Calculated properties

ScCuSe2 [P3m1]
functional: DFT (r2SCAN)
me*: 0.76 mₑ

Cs3Tl2GaO6 [C2/m], +1.5% biaxial strain in the (010) plane, other dimensions held
functional: HLE16
me*: 0.43 mₑ

AlYLu2O6 [R-3], on the lattice of La2YAlO6
functional: MS2
me*: 0.43 mₑ

ScInSe3 [P21/m]
functional: DFT-PBEsol
remark: doubtful
me*: 0.73 mₑ

C18H12N2S2 [P-1]
functional: r2SCAN+D3(BJ)
me*: 3.27 mₑ

cubic perovskite SnSrO3, +3% biaxial strain in the (111) plane, other dimensions held
functional: hybrid DFT (HSE06)
me*: 0.20 mₑ

La3LuSc2O9 [P3m1], -2% biaxial strain in the (0001) plane
functional: MS0
me*: 1.70 mₑ

AlTlCs2Cl6 [Fm-3m], -0.75% biaxial strain in the (111) plane
functional: DFT (r2SCAN)
remark: doubtful
me*: 0.44 mₑ